crystal  symmetry  system  functional  remark  result
GdCuGa3(100) surface  I4mm  6.1 Å film  r2SCAN meta-GGA  -  work function 4.16 eV
Mg2MnCl6  -  neutral chlorine vacancy (V_{Cl}) (next to 1 Mg and 2 Mn) in a sheet, 27-atom cell  r2SCAN meta-GGA  -  ionization potential 4.93 eV
U2PN2  P-3m1  (11-20) surface, 5.6 Å film  DFT (PBEsol)  -  net magnetic moment 0.49 μB per atom
BaAu2P4  Fddd  (100) surface, 4.9 Å film  DFT (PBEsol)  -  surface energy 0.79 J/m²
Na2MnSiO4 (sodium manganese silicate)  Pc  sodium-site strontium (Sr_{Na}) (site 1 of 2), 1 in 8  DFT (PBEsol)  -  substitution energy -0.15 eV
TaMo8  I4/mmm  (110) surface, 20.0 Å film  DFT (PBEsol)  -  work function 4.62 eV
Ni3In  P63/mmc  nickel-site molybdenum (Mo_{Ni}), 1 in 18  r2SCAN meta-GGA  doubtful: it includes the strain energy of another functional's geometry  substitution energy 0.92 eV
Sr4ZnIn  P4/mmm  neutral B interstitial, 24-atom cell, from the pure elements  r2SCAN-L  doubtful: it includes the strain energy of another functional's geometry  formation energy 1.22 eV
LiNbO3-type zinc metastannate  -  zinc-site beryllium (Be_{Zn}), 1 in 8  r2SCAN+D3(BJ)  -  substitution energy -1.57 eV
Ag3SF2  Immm  -  r2SCAN+SOC  -  density of states within about 0.2 eV of the Fermi level 0.294 states/eV per atom
ScSeS(001) surface  C2/m  15.1 Å film  HSEsol  -  theoretical band gap 1.52 eV
TaAt4  C2/m  astatine-site tellurium (Te_{At}) (site 3 of 3), 1 in 24  r2SCAN+D3(BJ)-ATM  -  theoretical gap between filled and empty levels 0.000 eV
PdNi5  P-62m  -  HSE06 hybrid DFT  -  net magnetic moment 0.74 μB per atom
Ga8AsP3Sb4  C2/m  -  DFT (PBEsol)  -  density of states within about 0.4 eV of the Fermi level 0.403 states/eV per atom; energy of mixing from Ga2PSb and Ga2AsSb in the C2/m structure 3.348 meV/atom
SrLa2S2F4  I4/mmm  -  r2SCAN meta-GGA  -  lattice constant a 4.062 Å; lattice constant c 19.75 Å
Ge3C  -  slab cut parallel to the (11-20) plane, about 7 Å thick ({110} on the underlying cubic axes)  DFT (PBEsol)  -  density of states within about 0.2 eV of the Fermi level 0.443 states/eV per atom
PdNi2  Immm  -  DFT (PBEsol)  -  lattice constant a 2.609 Å; lattice constant b 3.518 Å; lattice constant c 7.776 Å
BaCaAs2  P-6m2  -  r2SCAN+rVV10  -  theoretical band gap 0.20 eV
Sc2V2O7  C2/m  scandium-site titanium (Ti_{Sc}), 1 in 6  DFT (PBEsol)  -  theoretical widest gap near the Fermi level 2.560 eV; theoretical gap between filled and empty levels 0.000 eV
CaAuIn2  Cmcm  (010) surface, 10.8 Å film  r2SCAN meta-GGA  -  work function 3.20 eV
FrTlCl3(110) surface  Fm-3m  15.6 Å film  HSE06 hybrid DFT  -  surface energy 0.11 J/m²
IrRh3(110) surface  Pmmm  10.9 Å film  DFT (PBEsol)  -  theoretical band gap 0.00 eV
Sc2Zn3Al  P63/mmc  -  r2SCAN meta-GGA  -  density of states within about 0.4 eV of the Fermi level 0.698 states/eV per atom
tistarite (titanium(III) oxide)  -  -  GFN1-xTB (tight binding)  -  density of states within about 0.4 eV of the Fermi level 1.631 states/eV per atom
Zn3SSe2  P3m1  neutral Zn vacancy (site 4 of 6), 36-atom cell, from the pure elements  HSE06 hybrid DFT  doubtful: it includes the strain energy of another functional's geometry  formation energy 5.09 eV
Ag9Ga2Sn16  Cm  far pair  DFT (PBEsol)  doubtful  interaction energy of the pair (negative for attraction) -0.041 eV
Cu (copper)  -  gallium on a lattice site (Ga_{Cu}), 1 in 27  DFT (PBEsol)  -  density of states within about 0.4 eV of the Fermi level 0.284 states/eV per atom
MgHgZnCdS4  Cm  -  MS-B86bl  -  mean electron effective mass 0.16 electron masses
In2S3 (indium sulfide)  Pbam  free-standing 2D crystal, 2 layers  DFT-LDA  -  electron affinity 4.93 eV
Ti4Nb2Mo(001) surface  P-1  6.0 Å film  DFT (PBEsol)  -  work function 3.95 eV
BaCdOS(11-20) surface  P63mc  8.3 Å film  PBEsol+D3  -  ionization potential 4.21 eV
MgPd4In3  I4/mmm  magnesium-site zinc (Zn_{Mg}), 1 in 4  DFT (PBEsol)  -  substitution energy 0.66 eV